Simulation summary

Task: estimate the result of a mean-field microkinetic model on r²SCAN+rVV10//rev-vdW-DF2 (worse than guessing on published processes) for thermal ALD of W on W(110) from WOF4, then N2H4 (doses: 10 Pa for 2 s then 100 Pa for 10 s, with 5 s purges) (remark: this model missed its lab check; saturation is unsure, as dense layers rebuild the surface; no growth of W, with solid W2N favoured; that may be false, as this functional puts deposition too far uphill; the outcome rests on a by-product's vapour pressure, which is very unsure).
Answer: net number of W atoms deposited per unit area per cycle at 200 °C 0.00 atoms/nm²